ZrPt6Si4 (space group P-6m2)
functional: r²SCAN
formation energy: -0.81 eV per atom

Cs2CdSnI6 (space group Fm-3m, No. 225)
functional: PBEsol+D3
formation energy: -1.29 eV per atom

SrYO4 (space group Cm, No. 8)
functional: HSE06
formation energy: -2.26 eV per atom

OsP4 (space group C2221)
functional: LAK
formation energy: -0.36 eV per atom

Nb3Mo3PtAl (space group R3, No. 146)
functional: HSE06
formation energy: -0.28 eV per atom

Ca3PBr3 (space group Pm-3m, No. 221)
functional: PET-MAD-S 1.6 (machine-learned potential)
formation energy: -2.12 eV per atom

InAlSe3 (space group Cc, No. 9)
functional: rMS-RPBEl
formation energy: -0.66 eV per atom

BaLaCu2Bi2 (space group P-3m1, No. 164)
functional: SevenNet-0 (machine-learned potential)
formation energy: -0.63 eV per atom

Ba2LuNbO6 (space group Fm-3m, No. 225)
functional: r²SCAN
formation energy: -3.41 eV per atom

CuNi3Al4 (space group Cmmm, No. 65)
functional: GGA-PBEsol
formation energy: -0.57 eV per atom

Ba2SrNP (space group P4/mmm)
functional: PET-MAD-S 1.6+D3(BJ) (machine-learned potential)
formation energy: -0.94 eV per atom

BaMg2As2 (space group I4/mmm, No. 139)
functional: WC
remark: doubtful: it includes the strain energy of another functional's geometry
formation energy: -0.93 eV per atom

NaMgCuSe2 (space group P2/c)
functional: rev-vdW-DF2
remark: doubtful: it includes the strain energy of another functional's geometry
formation energy: -0.84 eV per atom

Ca3Ga3Si2TaO14 (space group P321, No. 150)
functional: HSE06
formation energy: -2.77 eV per atom

NiCu2Sn2 (space group P-6m2, No. 187)
functional: PET-OMat-S (machine-learned potential)
formation energy: -0.11 eV per atom

RbAu3Te2 (space group P-3m1, No. 164)
functional: HSE06
formation energy: -0.46 eV per atom

SrPtAs2O8 (space group C2/m, No. 12)
functional: LDA
remark: doubtful: it includes the strain energy of another functional's geometry
formation energy: -1.71 eV per atom

Cu3In (space group I4/mmm, No. 139)
functional: LDA
remark: doubtful: it includes the strain energy of another functional's geometry
formation energy: 0.01 eV per atom

In4BAs4Sb (space group R3m, No. 160)
functional: PET-OMat-S (machine-learned potential)
formation energy: 0.08 eV per atom

Cu2In2Sb (space group P-3m1, No. 164)
functional: LDA
remark: doubtful: it includes the strain energy of another functional's geometry
formation energy: 0.12 eV per atom

Y2PtGa3 (space group Cm, No. 8)
functional: WC
remark: doubtful: it includes the strain energy of another functional's geometry
formation energy: -0.91 eV per atom

BaReF6 (space group R-3, No. 148)
functional: HSE06
formation energy: -3.00 eV per atom

TaWV2S8 (space group Pmm2)
functional: r²SCAN
remark: doubtful: it includes the strain energy of another functional's geometry
formation energy: -1.05 eV per atom

Ti2VAl2 (space group Amm2)
functional: r2SCAN+rVV10
formation energy: -0.29 eV per atom

Cu2ZrCl6 (space group R-3, No. 148)
functional: TM
remark: doubtful: it includes the strain energy of another functional's geometry
formation energy: -1.22 eV per atom

Mo3Sb (space group Pm-3n)
functional: SG4
formation energy: 0.03 eV per atom

TaS (space group P-6m2, No. 187)
functional: GGA-PBEsol
formation energy: -0.83 eV per atom

Au4InSn3 (space group Pmm2, No. 25)
functional: r2SCAN+SOC
formation energy: -0.19 eV per atom

Ti6NbMoC4 (space group R3m, No. 160)
functional: r²SCAN
formation energy: -0.67 eV per atom

HfVN2 (space group Pmmn, No. 59)
functional: OFR2
remark: not the ground state; doubtful: it includes the strain energy of another functional's geometry
formation energy: -1.57 eV per atom

ZrCoSi2 (space group R-3m, No. 166)
functional: AM05
remark: doubtful: it includes the strain energy of another functional's geometry
formation energy: -0.85 eV per atom

Cd2SePo (space group I-42d, No. 122)
functional: GGA-PBEsol
formation energy: -0.36 eV per atom